{"formula": "MoSi2 (molybdenum disilicide)", "sg": "I4/mmm", "case": "Si_{i} center", "xc": "DFT-PBEsol", "remark": "the same calculation in r2SCAN missed its lab check on diffusion in compounds; a lower path may exist; may not be converged with the cell's size", "activation enthalpy for diffusion parallel to c, ΔH_f + ΔH_m, at stoichiometry and 300 °C [eV]": 7.80}